Calculated properties

| crystal | case | functional | remark | result |
|---|---|---|---|---|
| wurtzite-type GaN with strontium substituted on 12.5% and zirconium on 12.5% of the cation sites | stress-free, Ga36Sr6Zr6N48 SQS supercell, one configuration | r2SCAN+rVV10 | - | average Bader charge of Ga 1.63 e; average Bader charge of Zr 2.28 e; average Bader charge of Sr 1.44 e; average Bader charge of N -1.69 e |
| GaN, layered hexagonal, buckling suppressed by constraint, cation-site dopants Sr (8.33%) and Sn (8.33%) | stress-free, Ga40Sr4Sn4N48 SQS supercell, one configuration | r2SCAN+rVV10 | - | average Bader charge of Ga 1.66 e; average Bader charge of Sr 1.42 e; average Bader charge of Sn 2.13 e; average Bader charge of N -1.68 e |
| wurtzite-type GaN with lithium substituted on 8.33% and hafnium on 16.7% of the cation sites | stress-free, Ga36Hf8Li4N48 SQS supercell, one configuration | r2SCAN+rVV10 | - | average Bader charge of Ga 1.65 e; average Bader charge of Hf 2.33 e; average Bader charge of Li 0.88 e; average Bader charge of N -1.70 e |
| antipolar orthorhombic Pbca Hf0.5Zr0.5O2 with a gallium cation fraction of 6.25% and a compensating oxygen-vacancy concentration of 1.56% of O sites | film constrained in plane to the (001) net of the polar phase, biaxially strained by 0%, own lowest-energy orientation, alloy modeled by one Hf15Zr15Ga2O63 SQS | r2SCAN+rVV10 | - | average Bader charge of Ga 2.00 e; average Bader charge of Hf 2.73 e; average Bader charge of Zr 2.68 e; average Bader charge of O -1.35 e |
| wurtzite-type GaN with magnesium substituted on 25% and titanium on 25% of the cation sites | stress-free, Ga24Mg12Ti12N48 SQS supercell, one configuration | r2SCAN+rVV10 | - | average Bader charge of Ga 1.65 e; average Bader charge of Mg 1.70 e; average Bader charge of Ti 2.03 e; average Bader charge of N -1.76 e |
| Sc-doped layered hexagonal GaN (50% of cation sites, layers held flat) | in-plane cell vectors of the wurtzite phase's (0001) plane scaled by +2% biaxial strain, one special quasi-random Ga24Sc24N48 cell | r2SCAN+rVV10 | - | average Bader charge of Ga 1.67 e; average Bader charge of Sc 1.88 e; average Bader charge of N -1.77 e |
| layered hexagonal (held flat) GaN with Zn on 25% of the cation sites and Hf on 25% of the cation sites | stress-free, one quasi-random Ga24Zn12Hf12N48 cell | r2SCAN+rVV10 | - | average Bader charge of Ga 1.68 e; average Bader charge of Zn 1.13 e; average Bader charge of Hf 2.36 e; average Bader charge of N -1.71 e |
| monoclinic Hf0.5Zr0.5O2, space group P21/c, doped with gallium (12.5% of cation sites) and containing 3.12% compensating oxygen vacancies | film constrained in plane to the (111) net of the polar phase, biaxially strained by 0%, own lowest-energy orientation, alloy modeled by one Hf14Zr14Ga4O62 SQS | r2SCAN+rVV10 | the monoclinic phase is strongly distorted | average Bader charge of Ga 2.00 e; average Bader charge of Hf 2.72 e; average Bader charge of Zr 2.68 e; average Bader charge of O -1.35 e |
| m-ZrO2 (space group P21/c) with substitutional Ga at 3.12% and Sc at 3.12% of cation sites plus charge-compensating vacancies at 1.56% of O sites | stress-free, Zr30GaScO63 SQS supercell, one configuration | r2SCAN+rVV10 | - | average Bader charge of Ga 1.99 e; average Bader charge of Zr 2.68 e; average Bader charge of Sc 2.13 e; average Bader charge of O -1.34 e |
| wurtzite GaN with Sr on 12.5% of the cation sites and Hf on 12.5% of the cation sites | stress-free, one quasi-random Ga36Sr6Hf6N48 cell | r2SCAN+rVV10 | - | average Bader charge of Ga 1.63 e; average Bader charge of Hf 2.32 e; average Bader charge of Sr 1.44 e; average Bader charge of N -1.69 e |
| Sc-substituted wurtzite GaN (41.7% cation-site substitution) | (0001) growth plane, +3% biaxial strain, disorder represented by a single quasi-random Ga28Sc20N48 supercell | r2SCAN+rVV10 | - | average Bader charge of Ga 1.63 e; average Bader charge of Sc 1.90 e; average Bader charge of N -1.74 e |
| zinc blende GaN with Sc on 20.8% of the cation sites | stress-free, one quasi-random Ga38Sc10N48 cell | r2SCAN+rVV10 | - | average Bader charge of Ga 1.63 e; average Bader charge of Sc 1.88 e; average Bader charge of N -1.68 e |